We ran RPBE+D3 on rhombohedral BeK4PAs(11-20) (R3m) (film 11.3 angstroms in thickness) and found that its ionization energy is 2.6 eV.
When the (001) surface of rock-salt ZrN (Fm-3m) (20.5 Å film) is calculated with DFT (r2SCAN), the work function φ is 2.1 eV. Experimentally, ZrN (Fm-3m) has a work function of 3.9 eV.
When an atomically thin sheet of monoclinic Bi4S3Se3 (C2/m) (layer count 1) is calculated with PBE+D3(BJ), the electron affinity (EA) is 5.1 eV.
When HfMoN2 (P-6m2) is calculated with DFT (PBEsol), the elastic-constant Debye temperature T_D is 612.5 K.
When the (010) surface of Mg2ZnO3 (Immm) (8.6 Å film) is calculated with PBE+D3(BJ)+U (remark: doubtful: it includes the strain energy of another functional's geometry), the surface formation energy is 1.3 J m-2.
When a neutral In-on-Ga antisite in InGaZnO4 (R3m) (28-atom cell) is calculated with DFT (PBEsol), the average nearest-neighbor outward relaxation at the defect site is 0.127 angstrom and the maximum host-atom displacement is 0.160 angstrom.
We ran DFT (PBE) on C54 titanium disilicide(001) (film 12.7 angstroms in thickness) (remark: doubtful: it includes the strain energy of another functional's geometry) and found that its surface formation energy is 1.9 J m-2.
We ran PET-OMAD-S (machine-learned potential) on neutral H_i in trigonal Ge5C (P3m1) (24-atom supercell, C-rich conditions) and found that its E_form is -0.3 eV.
We ran DFT (PBE) on cubic Ni4Hf4Si3Ge (P-43m) and found that its density is 9.399 g/cc, its ⟨d_NN⟩ is 2.503 angstrom, its length of lattice vector a is 5.802 angstrom, its mean separation ⟨d⟩ between silicon and its 4 closest neighbors is 2.503 angstrom and its mean separation ⟨d⟩ between germanium and its 4 closest neighbors is 2.540 angstrom.
We ran PBE+D3(BJ) on an atomically thin sheet of monoclinic Hf2Se3Te (Cm) (2L) and found that its cleavage energy E_cl is 0.5 J m-2.
We ran DFT (PBEsol) on a sheet of HfZrSe4 (C2/m) (2 layers) (remark: doubtful) and found that its average electron effective mass is 0.32 m_e.
When monoclinic SnGeBi4Te8 (C2/m) is calculated with vdW-DF-C09, the average electron effective mass is 0.12 m_e.